Calculated properties

Formula, Space group, Case, Theory, Remark, Result
Nb3Rh, Fm-3m, -, PET-MAD-S 1.6 (machine-learned potential), -, formation energy per atom -0.21 eV per atom
Zn4Cd3InGa4, I4mm, -, HSE06, doubtful: it includes the strain energy of another functional's geometry, alloy formation enthalpy from the P4/nmm parent compounds ZnInGa and ZnCdGa 0.681 meV/atom
CuGe2As3, Imm2, -, PBEsol, -, average DOS within approximately ±0.2 eV of the Fermi level 0.117 states/eV per atom; Voigt–Reuss–Hill shear modulus 36.60 GPa; Young's modulus E in the Hill approximation 93.87 GPa; Poisson's ratio νH in the Hill approximation 0.282; longitudinal sound velocity vl (polycrystalline) 4.690 km s⁻¹; transverse elastic wave velocity in the polycrystal 2.582 km s⁻¹
HfZrCl4Br4, P2, -, rev-vdW-DF2, -, K0 13 GPa
Ti2W5, No. 166, -, optB88-vdW, -, formation energy per atom -0.08 eV per atom
Cu2GeS2Te, No. 44, -, HLE16, -, calculated band gap 0.76 eV
HgZn2Se2Te, P3m1, "neutral Te vacancy, 24-atom cell", r2SCANh, -, calculated width of the largest electronic gap close to EF 1.643 eV; calculated HOMO-LUMO gap 1.643 eV
Al3GaP2As2, No. 2, -, HSE06, -, electron effective mass 0.26 mₑ